DFT results

compound	symmetry	case	method	result
barium platinum tin silicide BaPtSn2Si	I4mm, no. 107	-	HSE12s	volume 24.1 Å³ per atom
sodium lithium rhodium hydride Na2LiRhH6	P-3m1, no. 164	(0001) in-plane biaxial strain of -0.8%	PET-MAD-S 1.6 (machine-learned potential)	energy relative to the unstrained cell 0.281 meV/atom; mean in-plane stress, positive in tension -0.528 GPa
LuAgSSe	R-3m	-	PBEsol	volume 21.6 Å³ per atom
CuAlSTe	Cc, no. 9	(001) in-plane biaxial strain of +2%	PET-OMAD-S+D3(BJ) (machine-learned potential)	volume 21.5 Å³ per atom